Computed values

PET-OMAD-S (machine-learned potential) predicts that In1 Sc2 Te2 Y1 (space group P4mm) has a cell volume per atom of 25.4 Å³ per atom.